compound & method & remark & migration energy of the substitutional zinc–rhodium vacancy complex along [001] [eV] & migration energy of the substitutional zinc–rhodium vacancy complex along [1-30] [eV] & E$_m$(Zn_i) along [001], interstitial or interstitialcy [eV] \\
\hline
GB diffusion of Zn in the Σ5 (310)[001] symmetric tilt GB of fcc Rh & DFT (PBEsol) & the same calculation in r2SCAN missed its lab check & 0.99 & 1.00 & 1.63 \\